Calculated properties

| compound | space group | system | theory | remark | result | experiment |
|---|---|---|---|---|---|---|
| gallium(III) nitride | - | S on the N site | HSE06 | further charges may be stable | transition level above valence band (+1/0) 3.17 eV | GaN (P63mc): defect level below the conduction band = 48 meV (for S, donor, ion-implanted) |
| Au2GeS3 | Cmc21, #36 | 197Au nuclear gamma resonance (NGR) spectrum | r2SCAN+rVV10 | - | quadrupole splitting (Au) -4.70 mm/s; field gradient Vzz (Au) -43.4 ×10²¹ V/m²; field gradient's asymmetry (Au) 0.36 | - |
| FeGeIrO6 | P-31c, #163 | - | r2SCAN+U | - | field gradient Vzz (Ir) 7.14 ×10²¹ V/m²; field gradient's asymmetry (Ir) 0.00; quadrupole coupling size (Ir) 141 MHz; highest NQR line (Ir) 70.4 MHz | - |
| ScY3O6 | Cmc21, #36 | Zr on the Y site, at (0.2, 0.39, 0.05) on the 8b Wyckoff position | HSE06 | - | transition level below conduction band (0/-1) 0.24 eV | - |
| Al2Cu3FeHf2 | P3m1, #156 | - | r2SCAN+SOC | - | magnetic anisotropy constant 0.38 MJ/m³; magnetic anisotropy energy 0.29 meV per magnetic atom | - |
| Ru4MnZr5 | P4/mmm, #123 | - | r2SCAN | - | Curie temperature 762 K; mean field temperature 1200 K; Curie Weiss temperature 1200 K; magnon bandwidth 464 meV | - |
| IrAgF5 | C2/c, #15 | - | r2SCAN shifted to the HSE06 gap | - | direct absorption at 589 nm 3.7 per μm | - |
| CuSr8N2 | C2/m, #12 | - | r2SCAN+rVV10 | - | states at Fermi level 0.46 per eV per atom; unenhanced Sommerfeld coefficient 11.8 mJ/(mol K²) | - |
| hexagonal NiAs(10-10)/rhombohedral TlBiS2(10-14) stack | - | - | r2SCAN+rVV10 with HSE06 band edges | this method failed a lab check: a barrier's change between two metals on one substrate | electron barrier 0.06 eV; hole barrier 0.18 eV | - |
| Sn2IrEu | Cmcm, #63 | - | r2SCAN | - | quadrupole coupling size (Ir) 193 MHz; highest NQR line (Ir) 108 MHz | - |
| Ga2Os | Fddd, #70 | - | r2SCAN | - | field gradient Vzz (Os) -10.5 ×10²¹ V/m²; field gradient's asymmetry (Os) 0.01; quadrupole coupling size (Os) 217 MHz; highest NQR line (Os) 109 MHz | - |
| NaP15 | P-1, #2 | - | HSE06+SOC | - | undoped Seebeck coefficient (900 K) -533 μV/K | - |
| IrNiLa2Ge4 | Amm2, #38 | - | r2SCAN | - | quadrupole coupling size (Ir) 90.2 MHz; highest NQR line (Ir) 50.0 MHz | - |
| IrNiY3 | C2/m, #12 | 193Ir nuclear gamma resonance (NGR) spectrum | r2SCAN | - | quadrupole splitting (Ir) 2.95 mm/s; field gradient Vzz (Ir) 18.4 ×10²¹ V/m²; field gradient's asymmetry (Ir) 0.48 | - |
| RbGeIO6 | P312, #149 | - | r2SCAN | - | rms displacement along one axis at 0 K (Rb) 0.052 Å; rms displacement along one axis at 0 K (Ge) 0.036 Å; rms displacement along one axis at 0 K (I) 0.030 Å; rms displacement along one axis at 0 K (O) 0.055 Å | - |
| Re(0001)/K-terminated cubic perovskite-structured KMgF3(001) interface | - | - | r2SCAN+rVV10 | - | spacing 3.19 Å | - |
| InIr2U2 | P4/mbm, #127 | 193Ir nuclear gamma resonance (NGR) spectrum | r2SCAN | - | quadrupole splitting (Ir) -4.81 mm/s; field gradient Vzz (Ir) -28.3 ×10²¹ V/m²; field gradient's asymmetry (Ir) 0.80 | - |
| romarchite (stannous oxide) | - | missing Sn atom adjacent to a missing O atom | HSE06 | - | binding energy (positive if they attract) (Fermi level at the conduction band's bottom) 0.64 eV | - |
| PtIrGe2 | Pmc21, #26 | - | r2SCAN | - | field gradient Vzz (Ir) 13.2 ×10²¹ V/m²; field gradient's asymmetry (Ir) 0.55; quadrupole coupling size (Ir) 261 MHz; highest NQR line (Ir) 137 MHz; field gradient Vzz (Pt) 12.8 ×10²¹ V/m²; field gradient's asymmetry (Pt) 0.15 | - |
| BaSb2B2O7 | R32 | Co on Sb's site | r2SCAN with HSE06 band edges | - | transition level above valence band (+1/0) 0.24 eV | - |
| AuSCl5 | P21/c | - | r2SCAN+rVV10 | - | field gradient Vzz (Au) 8.85 ×10²¹ V/m²; field gradient's asymmetry (Au) 0.80; quadrupole coupling size (Au) 117 MHz; highest NQR line (Au) 64.6 MHz | - |
| ZrBrCl2 | Amm2 | - | r2SCAN+rVV10 shifted to the HSE06 gap | - | refractive index at 589 nm 1.54 | - |
| LaSiBO5 | P31, #144 | - | GW (G0W0@r2SCAN) | - | theoretical band gap 8.3 eV | - |
| Pt12Pd3Mo | P4/mmm, #123 | - | r2SCAN | - | field gradient Vzz (Mo) 0.41 ×10²¹ V/m²; quadrupole coupling size (Mo) 0.219 MHz; highest NQR line (Mo) 0.066 MHz | - |
| Ga5AuTe8 | C2, #5 | 197Au nuclear gamma resonance (NGR) spectrum | r2SCAN+rVV10 | - | quadrupole splitting (Au) 0.24 mm/s; field gradient Vzz (Au) 2.19 ×10²¹ V/m²; field gradient's asymmetry (Au) 0.40 | - |
| MnZr4N2 | Cmcm, #63 | - | r2SCAN+SOC | - | orbital moments (spins along c, Mn) 0.002 μB; orbital moments (spins along a, Mn) 0.004 μB | - |
| Y3Au4Ge2Si2 | Immm | - | r2SCAN | - | field gradient Vzz (Au) -9.74 ×10²¹ V/m²; field gradient's asymmetry (Au) 0.48; quadrupole coupling size (Au) 129 MHz; highest NQR line (Au) 66.9 MHz | - |
| ordered Hf0.5Zr0.5O2 | P21, #4 | missing Zr atom | r2SCAN with HSE06 band edges | - | zero phonon line (electron capture at charge -3) 3.86 eV; relaxation energy (electron capture at charge -3) 1.51 eV; mean phonon energy (electron capture at charge -3) 56 meV; lower bound on the Huang Rhys factor (electron capture at charge -3) 27.2; classical barrier to nonradiative capture (electron capture at charge -3) 0.91 eV; emission peak if radiative (electron capture at charge -3) 2.35 eV | - |
| ZnCdGe2P4 | I-4, #82 | - | HSE06+SOC | - | undoped Seebeck coefficient (c, 900 K) -124 μV/K | - |
| InAgBa4O | Cmcm, #63 | - | r2SCAN | - | field gradient Vzz (Ag) -7.01 ×10²¹ V/m²; field gradient's asymmetry (Ag) 0.24; field gradient Vzz (In) 4.34 ×10²¹ V/m²; field gradient's asymmetry (In) 0.67; quadrupole coupling size (In) 80.9 MHz; highest NQR line (In) 13.0 MHz | - |
| Pt2Pd8Cr | C2/m, #12 | - | r2SCAN+SOC | - | orbital moments (spins along [−0.18 0 1], Cr) 0.035 μB; orbital moments (spins along [−0.18 0 1], Pt) 0.132 μB; orbital moments (spins along b, Cr) 0.035 μB; orbital moments (spins along b, Pt) 0.123 μB | - |
| In2ZnTe2Se2 | C2, #5 | - | r2SCAN+rVV10 | - | rms displacement along one axis at 298 K (Zn) 0.130 Å; rms displacement along one axis at 298 K (In) 0.123 Å; rms displacement along one axis at 298 K (Te) 0.117 Å; rms displacement along one axis at 298 K (Se) 0.120 Å | - |